Calculated properties

[r²SCAN] amorphous ternary oxide containing indium and gallium in a mole ratio of 2 to 1, In atom (bonded to 5 O; 3.82 Å from the defect) at interstitial H (charge -1; as H on metal; nearest metals In at 2.0 Å, In at 2.0 Å, Ga at 3.0 Å, Ga at 3.2 Å and In at 3.5 Å) (remark: such values missed their lab check, which had only other elements; a learned potential made the glass; usually not the lowest form at this charge; includes a lasting rearrangement of the glass): ¹¹⁵In nuclear quadrupole coupling constant (C_Q) = -132 MHz, ηQ = 0.45
[LAK on r2SCAN geometries] a-InGaZnO (In:Ga:Zn = 3:2:1), In atom (bonded to 6 O; 1.88 Å from the defect) at an O vacancy (charge +2; the missing O was bonded to 1 In and 2 Ga; nearest metals In at 1.9 Å, Ga at 2.2 Å, Ga at 2.7 Å, Ga at 3.4 Å and Ga at 3.5 Å) (remark: such values missed their lab check, which had only other elements; a learned potential made the glass; includes a lasting rearrangement of the glass): ¹¹⁵In nuclear quadrupole coupling constant (C_Q) = 185 MHz
[r²SCAN] amorphous In-Zn oxide (In:Zn = 5:1), In atom (bonded to 5 O; 2.65 Å from the defect) at interstitial H (charge -1; as a hydroxyl; nearest metals Zn at 2.6 Å, In at 2.6 Å, In at 2.7 Å, In at 2.8 Å and In at 2.8 Å) (remark: such values missed their lab check, which had only other elements; a learned potential made the glass; it may ionize in a larger cell; metals trap two of the electrons, and in HSE06 such forms are almost never as stable as charge +1; includes a lasting rearrangement of the glass): ¹¹⁵In nuclear quadrupole coupling constant (C_Q) = 311 MHz, ηQ = 0.43
[LAK on r2SCAN geometries] a-InGaZnO (In:Ga:Zn = 10:1:1), In atom (bonded to 5 O at 2.12 to 2.18 Å), defect-free, quenched sample 6 (remark: such values missed their lab check, which had only other elements; a learned potential made the glass): ¹¹⁵In nuclear quadrupole coupling constant (C_Q) = 294 MHz